AgBeGaTe3 [Cc], interstitial H by the study of a defect (r²SCAN+rVV10, against HSE06's band edges) -> formation energy of the defect with the Fermi level at mid-gap, under growth conditions that favour it 1.75 eV
lithium metavanadate [#148], neutral O monovacancy by r²SCAN+U -> vacancy-induced change in total magnetic moment 2 Bohr magnetons
La₃Pt₃Bi₄ [#220] by DFT (r2SCAN) -> energy of hydrogen adsorption with the regularized-restored SCAN (r²SCAN) functional -0.31 eV, r2SCAN Ead(CO) -1.34 eV, r2SCAN adsorption energy of H relative to that of CO 1.03 eV
Li₃Ta₆W₂Ir₈Al₅Sn₃ [#160], (01-12) surface by DFT (r2SCAN) (remark: may be polar) -> surface energy γ 2.39 J m-2
NaCl-type thorium nitride by DFT (r2SCAN) -> magnetic moment per atom 0.00 μB per atom
PdRuSbTe3 [P21] by r²SCAN+rVV10 -> magnetic moment per atom 0.00 μB per atom
K2NiF4-type dicalcium germanate [#139] by DFT (r2SCAN) -> E_f -2.70 eV per atom
Ni₉Pt [#10] by DFT (r2SCAN) (remark: the magnetic order is undecided) -> max. atomic moment 0.92 Bohr magnetons, saturation magnetization 0.74 T, magnitude of the spin polarisation P at the Fermi energy 73 %, energy by which FM order is favored over the best competing order 0.0 meV per magnetic atom
BiMgZnVO6 [Ama2] by HSEsol -> magnetic moment per atom 0.00 μB per atom
InSnF₅ [#13] by r²SCAN+rVV10 -> EST (hole) 1.06 eV, hole polaron level above the VBM 2.65 eV
Na₅In₄I₉ [#139], interstitial H atom by r²SCAN+rVV10, against HSE06's band edges -> donor ionization energy 1.72 eV, energy of the defect's acceptor level (E_VBM = 0) 0.68 eV, ionisation energy of the defect's deepest level with respect to the closer band edge 0.68 eV, formation energy of H_i⁺ at the VBM 1.07 eV
Mn₄GaSe₄S₄ [#216] by r²SCAN+rVV10 -> modulus of elasticity in shear 26 GPa, modulus of elasticity 67 GPa
Sc₃GaO₆ [#206], (111) surface by DFT (r2SCAN) -> VBM depth below vacuum 6.49 eV
LaHfSbO₆ [#149], (2-1-12) surface by DFT (r2SCAN) -> surface energy γ 1.13 J m-2
MnPd₄In [#10] by DFT (r2SCAN) -> calculated density 10.51 g/cm³, energy above the convex hull of competing phases 32 meV/atom, cohesive energy of the solid 4.16 eV per atom, electronic DOS g(EF) 0.38 per eV per atom
(H₃O)PbFe₅(HSO₄)₆(SO₄)₆ [#1] by r²SCAN+U+rVV10 -> bulk elastic modulus 27 GPa